At the RPBE//rev-vdW-DF2 level, the reaction Ru(dmbd)(CO)3* → Ru(CH3C(CH)C(CH2)CH3)(CO)3* + H* on Ru(0001) precovered with 5.0 O per nm² (1.59 nm² cell, dmbd: 2,3-dimethylbutadiene) (remark: it binds differently on the clean surface) shows an energy of the transition state less that on the clean surface, both relative to the gas of 1.35 eV.